Calculated properties

With MS-PBEl, we obtain for the Zr-Fe-Au compound Zr3Fe2Au (space group P4/mmm, No. 123) a density of states within about 0.2 eV of the Fermi energy of 0.650 states/eV per atom. Calculations on Mn6CAs2 (space group P-31m, No. 162) (under 10 GPa) with HSE03 yield a density of states within about 0.2 eV of the Fermi energy of 0.355 states/eV per atom, a DOS spin polarization near E_F of -0.44 % and a highest spin moment of any atom of 2.971 μB. With r²SCAN, we obtain for the Ag-Cu compound Ag7Cu (space group R-3m, No. 166) a density of states within about 0.2 eV of the Fermi energy of 0.260 states/eV per atom. Calculations on cadmium bismuth oxide (CdBi2O6) (space group P-31m, No. 162) with GGA-PBEsol yield a density of states within about 0.2 eV of the Fermi energy of 0.328 states/eV per atom, a G_VRH of 36.21 GPa, a Young's modulus E in the Hill approximation of 97.17 GPa, an elastic constant C11 of 200.1 GPa, an elastic constant C12 of 117.7 GPa and an elastic constant C13 of 67.90 GPa. Calculations on Nb3Ta2W3 (space group Immm) with GGA-PBEsol yield a density of states within about 0.2 eV of the Fermi energy of 0.823 states/eV per atom, a G_VRH of 69.16 GPa, a Young's modulus E in the Hill approximation of 188.9 GPa, a polycrystalline Poisson's ratio ν (Hill average) of 0.366, an aggregate compressional wave velocity V_P of 4.703 km/s and a transverse elastic wave velocity in the polycrystal of 2.164 km/s. With GGA-PBEsol, we obtain for titanium bismuth oxide (TiBiO3) (space group R-3c, No. 167) a density of states within about 0.2 eV of the Fermi energy of 0.425 states/eV per atom. Calculations on barium arsenide (BaAs) (space group P63/mmc, No. 194) with r²SCAN yield a density of states within about 0.2 eV of the Fermi energy of 0.643 states/eV per atom and a mean Fermi velocity ⟨v_F⟩ of 3.253 10⁵ m/s. Calculations on lead mercury selenide (PbHgSe2) (space group Amm2, No. 38) (under 4 GPa) with SCAN yield a density of states within about 0.2 eV of the Fermi energy of 0.276 states/eV per atom and a mean Fermi velocity ⟨v_F⟩ of 4.855 10⁵ m/s.